Relaxed structures from a DFT study of the reaction O-Zr(C5H5)(NMe2)2* + O → O-Zr(C5H5)(NMe2)(NMeCH2)* + OH (hydrogen abstraction by a radical; following O-H* + ZrCp(NMe2)3 → O-Zr(C5H5)(NMe2)2* + HNMe2; the grafted Zr is bonded to one O of the surface) on α-cristobalite SiO2(101) with 4.9 single silanols per nm²

They can include metastable forms, forms that only their symmetry keeps from distorting, and reference structures, such as a clean host or a free molecule. Many lattices were held, and may come from another functional. Learned potentials proposed many of the starting structures, and made any amorphous part.

A slab (9 C, 31 H, 2 N, 64 O, 32 Si and 1 Zr atoms, net moment 1 μB), relaxed in r2SCAN+rVV10 with the first 40 atoms held:
139
Lattice="12.8567 0 0 -2.0524 12.6918 0 0 0 25" pbc="T T F"
H 7.08 2.814 6
H 3.353 5.987 6
H -0.375 9.16 6
H 8.755 12.333 6
H 1.73 0.184 6.474
H 10.859 3.357 6.474
H 7.132 6.53 6.474
H 3.405 9.703 6.474
O 5.86 1.102 7.332
O 2.133 4.275 7.332
O 11.262 7.448 7.332
O 7.535 10.621 7.332
Si 6.589 2.542 7.355
Si 2.862 5.715 7.355
Si -0.866 8.888 7.355
Si 8.264 12.061 7.355
Si 2.254 0.294 7.843
O 9.266 0.518 7.774
Si 11.383 3.467 7.843
O 5.539 3.691 7.774
Si 7.656 6.64 7.843
O 1.812 6.864 7.774
Si 3.929 9.813 7.843
O 10.942 10.037 7.774
O 0 2.816 7.898
O 9.129 5.989 7.898
O 5.402 9.162 7.898
O 1.675 12.335 7.898
Si 5.232 0.017 8.345
O 2.383 1.84 8.29
Si 1.505 3.19 8.345
O 11.512 5.013 8.29
Si 10.634 6.363 8.345
O 7.785 8.186 8.29
Si 6.907 9.536 8.345
O 4.058 11.358 8.29
O 7.806 2.577 8.414
O 4.078 5.75 8.414
O 0.351 8.923 8.414
O 9.48 12.096 8.414
Si 9.109 1.721 8.852
O 10.409 2.679 8.865
Si 5.376 4.891 8.86
O 6.681 5.845 8.866
Si 1.649 8.064 8.853
O 2.954 9.018 8.867
Si 10.777 11.238 8.851
O -0.773 12.189 8.867
O 5.227 0.631 9.846
O 1.537 3.875 9.797
O 10.668 7.005 9.824
O 6.953 10.166 9.827
O 1.444 7.48 10.347
O 10.538 10.669 10.344
O 8.939 1.157 10.356
O 5.182 4.333 10.369
O 0.139 2.142 11.167
Si 0.878 3.586 11.231
O 9.187 5.345 11.218
O 5.481 8.496 11.222
Si 4.605 0.388 11.322
Si 9.992 6.751 11.259
Si 6.274 9.911 11.26
O 1.757 11.669 11.313
O -0.185 4.754 11.58
O 8.984 7.965 11.598
O 5.264 11.127 11.579
O 3.603 1.597 11.706
Si 9.424 1.378 11.887
Si 5.651 4.525 11.911
Si 1.915 7.677 11.883
Si 11.056 10.862 11.865
O -0.344 10.198 12.031
O 10.907 0.794 12.138
O 7.131 3.925 12.145
O 3.396 7.075 12.112
Si 12.466 1.143 12.337
O 9.518 2.945 12.274
O 2.049 3.642 12.332
O 5.772 6.093 12.303
O 2.026 9.23 12.292
O -1.657 12.425 12.253
O 5.799 0.391 12.419
Si 8.675 4.316 12.369
O 11.144 6.748 12.397
Si 4.934 7.471 12.359
O 7.419 9.917 12.405
Si 1.18 10.609 12.401
Si -0.395 5.87 12.736
Si 5.087 12.238 12.748
O 8.383 0.578 12.827
Si 3.324 2.756 12.81
O 0.879 6.864 12.831
Si 8.756 9.076 12.753
O 10.009 10.098 12.847
O 4.62 3.736 12.879
O -0.121 1.889 13.766
O 8.905 5.031 13.823
O 5.112 8.204 13.814
O 1.315 11.215 13.873
H 0.822 1.955 14.016
H 4.868 10.526 14.142
O 2.818 2.173 14.222
H -0.425 4.219 14.245
H 9.813 4.981 14.158
O -0.731 5.132 14.152
H 8.712 7.405 14.237
H 6.008 8.193 14.181
O 8.466 8.337 14.178
O 4.957 11.487 14.184
H 3.233 1.509 14.877
H 3.16 8.986 15.138
H 10.546 12.004 15.053
H 5.655 0.482 15.331
H 1.166 0.411 15.562
C -1.395 12.146 15.621
H 10.557 9.724 15.75
H 5.246 2.137 15.812
Zr 1.188 11.349 15.85
C 5.158 1.078 16.1
C 2.766 9.412 16.051
N 3.755 0.686 16.227
N -0.837 11.131 16.33
H 0.924 8.209 16.391
H 4.239 11.016 16.533
C 11.125 10.025 16.639
C 1.586 9.001 16.716
C 3.342 10.472 16.796
H 5.706 0.945 17.045
H 3.094 2.525 17.047
H -1.17 9.166 17.001
C 3.106 1.451 17.287
H 2.07 1.128 17.427
H 10.407 10.326 17.411
C 1.431 9.81 17.87
C 2.516 10.715 17.92
H 3.63 1.334 18.248
H 0.615 9.761 18.578
H 2.677 11.476 18.673

A slab (9 C, 31 H, 2 N, 64 O, 32 Si and 1 Zr atoms, net moment 1 μB), relaxed in r2SCAN+rVV10 with the first 40 atoms held:
139
Lattice="12.8567 0 0 -2.0524 12.6918 0 0 0 25" pbc="T T F"
H 7.08 2.814 6
H 3.353 5.987 6
H -0.375 9.16 6
H 8.755 12.333 6
H 1.73 0.184 6.474
H 10.859 3.357 6.474
H 7.132 6.53 6.474
H 3.405 9.703 6.474
O 5.86 1.102 7.332
O 2.133 4.275 7.332
O 11.262 7.448 7.332
O 7.535 10.621 7.332
Si 6.589 2.542 7.355
Si 2.862 5.715 7.355
Si -0.866 8.888 7.355
Si 8.264 12.061 7.355
Si 2.254 0.294 7.843
O 9.266 0.518 7.774
Si 11.383 3.467 7.843
O 5.539 3.691 7.774
Si 7.656 6.64 7.843
O 1.812 6.864 7.774
Si 3.929 9.813 7.843
O 10.942 10.037 7.774
O 0 2.816 7.898
O 9.129 5.989 7.898
O 5.402 9.162 7.898
O 1.675 12.335 7.898
Si 5.232 0.017 8.345
O 2.383 1.84 8.29
Si 1.505 3.19 8.345
O 11.512 5.013 8.29
Si 10.634 6.363 8.345
O 7.785 8.186 8.29
Si 6.907 9.536 8.345
O 4.058 11.358 8.29
O 7.806 2.577 8.414
O 4.078 5.75 8.414
O 0.351 8.923 8.414
O 9.48 12.096 8.414
Si 9.108 1.72 8.853
O 10.409 2.677 8.865
Si 5.378 4.893 8.855
O 6.681 5.847 8.866
Si 1.651 8.067 8.856
O 2.955 9.019 8.865
Si 10.778 11.238 8.853
O -0.775 12.192 8.866
O 5.264 0.623 9.84
O 1.521 3.836 9.821
O 10.66 7.008 9.821
O 6.92 10.176 9.825
O 10.552 10.668 10.347
O 8.93 1.154 10.356
O 5.184 4.327 10.358
O 1.456 7.503 10.358
O 0.082 2.146 11.23
O 9.17 5.346 11.206
Si 9.964 6.759 11.248
O 5.439 8.525 11.234
Si 4.59 0.393 11.286
Si 0.843 3.577 11.256
Si 6.235 9.939 11.261
O 1.712 11.695 11.293
O 3.593 1.639 11.568
O -0.194 4.769 11.591
O 8.944 7.966 11.572
O 5.227 11.154 11.595
Si 9.386 1.38 11.895
Si 5.643 4.545 11.897
Si 1.902 7.722 11.902
Si 11.041 10.852 11.88
O -0.354 10.219 12.086
O 10.856 0.774 12.169
O 7.116 3.941 12.157
O 3.373 7.104 12.162
O 9.501 2.95 12.266
O 5.75 6.112 12.276
O 2.012 9.278 12.303
O -1.694 12.416 12.279
O 5.737 0.409 12.431
Si 12.413 1.121 12.381
O 2.006 3.61 12.382
Si 8.665 4.324 12.367
O 11.11 6.763 12.39
Si 4.919 7.493 12.378
O 7.394 9.941 12.391
Si 1.17 10.662 12.435
Si 3.332 2.744 12.718
Si -0.422 5.899 12.732
Si 8.714 9.074 12.734
O 8.321 0.612 12.831
O 4.59 3.754 12.842
O 0.844 6.898 12.815
O 9.982 10.072 12.831
Si 5.033 12.261 12.771
O -0.178 1.819 13.836
O 8.905 5.043 13.815
O 5.146 8.193 13.839
O 1.341 11.33 13.88
H 0.753 1.831 14.108
O 2.968 1.977 14.115
H 9.816 5.004 14.146
H 6.068 8.24 14.133
O 8.38 8.327 14.144
H 3.321 1.08 14.203
O -0.765 5.178 14.154
H 8.671 7.41 14.235
H 4.742 10.582 14.21
O 4.906 11.534 14.215
H -0.419 4.287 14.292
H 0.883 8.314 15.044
H 2.486 7.339 15.057
H 10.521 10.827 15.304
H -1.085 12.068 15.281
C 1.885 8.163 15.435
H 5.114 0.932 15.518
Zr 1.408 10.888 15.883
C -1.516 11.263 15.893
N -0.512 10.268 16.219
C 4.7 0.375 16.348
H 4.314 8.175 16.257
N 2.426 9.101 16.261
H 2.629 1.191 16.548
H 10.978 8.682 16.453
H 10.902 11.727 16.792
C 3.393 0.506 16.89
H 4.344 11.755 16.903
C 3.633 8.675 16.954
C -1.057 9.178 16.994
C 3.331 12.081 17.091
H -0.287 8.43 17.2
H 4.148 9.527 17.397
H 3.382 7.965 17.751
H -1.468 9.525 17.957
C 1.226 12.298 17.977
C 2.451 11.605 18.097
H 0.347 12.152 18.591
H 2.67 10.833 18.823

A slab (9 C, 31 H, 2 N, 64 O, 32 Si and 1 Zr atoms, net moment 1 μB), relaxed in r2SCAN+rVV10 with the first 40 atoms held:
139
Lattice="12.8567 0 0 -2.0524 12.6918 0 0 0 25" pbc="T T F"
H 7.08 2.814 6
H 3.353 5.987 6
H -0.375 9.16 6
H 8.755 12.333 6
H 1.73 0.184 6.474
H 10.859 3.357 6.474
H 7.132 6.53 6.474
H 3.405 9.703 6.474
O 5.86 1.102 7.332
O 2.133 4.275 7.332
O 11.262 7.448 7.332
O 7.535 10.621 7.332
Si 6.589 2.542 7.355
Si 2.862 5.715 7.355
Si -0.866 8.888 7.355
Si 8.264 12.061 7.355
Si 2.254 0.294 7.843
O 9.266 0.518 7.774
Si 11.383 3.467 7.843
O 5.539 3.691 7.774
Si 7.656 6.64 7.843
O 1.812 6.864 7.774
Si 3.929 9.813 7.843
O 10.942 10.037 7.774
O 0 2.816 7.898
O 9.129 5.989 7.898
O 5.402 9.162 7.898
O 1.675 12.335 7.898
Si 5.232 0.017 8.345
O 2.383 1.84 8.29
Si 1.505 3.19 8.345
O 11.512 5.013 8.29
Si 10.634 6.363 8.345
O 7.785 8.186 8.29
Si 6.907 9.536 8.345
O 4.058 11.358 8.29
O 7.806 2.577 8.414
O 4.078 5.75 8.414
O 0.351 8.923 8.414
O 9.48 12.096 8.414
Si 9.101 1.721 8.846
O 10.41 2.669 8.869
Si 5.378 4.892 8.854
O 6.682 5.847 8.865
Si 1.652 8.066 8.85
O 2.955 9.02 8.866
Si 10.777 11.238 8.855
O -0.775 12.192 8.867
O 5.225 0.632 9.845
O 1.545 3.824 9.824
O 10.682 6.987 9.835
O 6.972 10.179 9.817
O 8.844 1.161 10.336
O 1.467 7.48 10.346
O 5.186 4.33 10.356
O 10.564 10.67 10.354
O 9.258 5.276 11.224
O 5.524 8.48 11.192
Si 6.3 9.902 11.248
Si 4.618 0.402 11.33
O 0.153 2.144 11.29
Si 0.929 3.566 11.285
Si 10.031 6.699 11.278
O 1.754 11.693 11.332
O -0.124 4.756 11.612
O 9.005 7.892 11.636
O 5.272 11.098 11.573
O 3.637 1.619 11.731
Si 9.413 1.312 11.84
O 10.886 0.665 11.902
Si 5.7 4.521 11.881
Si 1.977 7.701 11.867
Si 11.074 10.837 11.883
O 7.172 3.882 12.067
O 3.449 7.078 12.095
O -0.314 10.201 12.057
Si 12.386 1.078 12.343
O 9.56 2.865 12.287
Si 8.712 4.24 12.35
O 5.846 6.09 12.268
Si 4.995 7.458 12.338
O 2.08 9.254 12.264
O -1.682 12.392 12.325
O 5.826 0.386 12.413
O 2.094 3.635 12.391
O 11.178 6.684 12.425
O 7.454 9.9 12.382
Si 1.212 10.619 12.424
Si -0.31 5.889 12.749
Si 5.094 12.207 12.742
O 8.411 0.522 12.828
O 0.944 6.902 12.833
Si 8.769 9.038 12.758
O 10.04 10.033 12.845
Si 3.395 2.769 12.857
O 4.677 3.771 12.87
O 12.424 1.687 13.848
O 8.886 4.946 13.816
O 5.177 8.188 13.793
O 1.372 11.197 13.903
H 12.37 2.642 13.958
H 6.08 8.189 14.145
H 4.865 10.478 14.11
O -0.529 5.157 14.2
O 8.417 8.329 14.185
O 4.939 11.441 14.168
O 3.031 2.23 14.31
H 9.721 4.782 14.269
H 8.721 7.419 14.295
H 0.234 5.135 14.785
H 3.467 1.555 14.918
H 10.88 11.833 14.942
H 1.547 0.116 14.979
H 3.094 8.792 15.292
H 5.941 0.468 15.475
C -1.237 12.283 15.61
H 5.506 2.14 15.87
Zr 1.406 11.384 15.902
H 0.324 0.356 16.219
C 5.408 1.093 16.196
C 2.804 9.327 16.188
N 4.005 0.702 16.283
H 4.457 10.81 16.435
N -0.6 11.264 16.452
H 0.86 8.385 16.746
C 3.532 10.383 16.796
C 1.638 9.107 16.959
H 3.349 2.561 17.057
H 10.33 10.707 17.11
H 5.918 1 17.169
C -1.459 10.535 17.187
C 3.32 1.489 17.302
H 2.272 1.19 17.382
H -1.083 9.74 17.816
C 2.821 10.804 17.944
C 1.651 10.023 18.042
H 3.788 1.362 18.292
H 3.111 11.604 18.611
H 0.888 10.126 18.802

A slab (9 C, 31 H, 2 N, 64 O, 32 Si and 1 Zr atoms, net moment 1 μB), relaxed in r2SCAN+rVV10 with the first 40 atoms held:
139
Lattice="12.8567 0 0 -2.0524 12.6918 0 0 0 25" pbc="T T F"
H 7.08 2.814 6
H 3.353 5.987 6
H -0.375 9.16 6
H 8.755 12.333 6
H 1.73 0.184 6.474
H 10.859 3.357 6.474
H 7.132 6.53 6.474
H 3.405 9.703 6.474
O 5.86 1.102 7.332
O 2.133 4.275 7.332
O 11.262 7.448 7.332
O 7.535 10.621 7.332
Si 6.589 2.542 7.355
Si 2.862 5.715 7.355
Si -0.866 8.888 7.355
Si 8.264 12.061 7.355
Si 2.254 0.294 7.843
O 9.266 0.518 7.774
Si 11.383 3.467 7.843
O 5.539 3.691 7.774
Si 7.656 6.64 7.843
O 1.812 6.864 7.774
Si 3.929 9.813 7.843
O 10.942 10.037 7.774
O 0 2.816 7.898
O 9.129 5.989 7.898
O 5.402 9.162 7.898
O 1.675 12.335 7.898
Si 5.232 0.017 8.345
O 2.383 1.84 8.29
Si 1.505 3.19 8.345
O 11.512 5.013 8.29
Si 10.634 6.363 8.345
O 7.785 8.186 8.29
Si 6.907 9.536 8.345
O 4.058 11.358 8.29
O 7.806 2.577 8.414
O 4.078 5.75 8.414
O 0.351 8.923 8.414
O 9.48 12.096 8.414
Si 9.109 1.721 8.852
O 10.409 2.679 8.866
Si 5.376 4.891 8.861
O 6.681 5.845 8.867
Si 1.649 8.064 8.852
O 2.954 9.018 8.868
Si 10.777 11.238 8.851
O -0.773 12.189 8.867
O 5.231 0.635 9.844
O 1.531 3.873 9.797
O 10.668 7.005 9.823
O 6.949 10.164 9.827
O 1.442 7.481 10.347
O 10.536 10.672 10.344
O 8.941 1.158 10.357
O 5.18 4.333 10.37
O 0.141 2.139 11.179
Si 0.877 3.586 11.233
O 9.186 5.34 11.214
O 5.477 8.493 11.225
Si 4.604 0.389 11.316
Si 9.987 6.749 11.256
Si 6.27 9.91 11.261
O 1.76 11.667 11.293
O -0.188 4.752 11.583
O 8.974 7.959 11.592
O 5.258 11.124 11.58
O 3.598 1.594 11.698
Si 9.422 1.378 11.89
Si 5.646 4.522 11.914
Si 1.911 7.677 11.884
Si 11.052 10.857 11.868
O -0.344 10.202 12.026
O 10.905 0.795 12.145
O 7.128 3.926 12.147
O 3.391 7.073 12.116
Si 12.464 1.142 12.349
O 9.515 2.944 12.279
O 2.052 3.647 12.329
O 5.764 6.09 12.31
O 2.025 9.23 12.293
O -1.66 12.421 12.263
O 5.794 0.388 12.418
Si 8.672 4.316 12.368
O 11.137 6.747 12.396
Si 4.929 7.469 12.363
O 7.416 9.916 12.404
Si 1.183 10.612 12.386
Si -0.4 5.871 12.736
Si 5.084 12.238 12.749
O 8.379 0.578 12.826
Si 3.319 2.75 12.809
O 0.872 6.867 12.831
Si 8.75 9.07 12.75
O 10.007 10.085 12.841
O 4.619 3.727 12.88
O -0.117 1.883 13.78
O 8.903 5.037 13.819
O 5.104 8.203 13.818
O 1.328 11.244 13.849
H 0.826 1.967 14.03
H 9.814 4.994 14.148
H 4.843 10.53 14.142
O 2.802 2.158 14.21
H -0.432 4.221 14.242
O -0.735 5.135 14.153
H 8.692 7.388 14.22
H 6.003 8.205 14.176
O 8.451 8.323 14.17
O 4.961 11.488 14.186
H -1.021 12.491 14.655
H 3.196 1.487 14.886
H 3.039 8.928 15.13
H 5.604 0.431 15.408
C -1.348 12.079 15.608
Zr 1.053 11.346 15.808
H 5.214 2.089 15.894
N -0.972 10.814 15.943
C 2.652 9.381 16.033
H 10.134 9.684 16.112
H 10.717 12.605 16.139
N 3.667 0.679 16.211
C 5.085 1.028 16.161
H 0.784 8.228 16.395
H 4.139 10.986 16.459
C 1.465 9.011 16.704
C 10.974 10.016 16.734
C 3.235 10.462 16.736
H 3.057 2.546 17.003
H 5.584 0.869 17.13
H -1.374 9.135 17.126
C 2.989 1.472 17.231
H 1.927 1.21 17.276
H 10.562 10.59 17.577
C 1.315 9.86 17.83
C 2.409 10.755 17.85
H 3.429 1.317 18.228
H 0.502 9.834 18.544
H 2.581 11.537 18.579
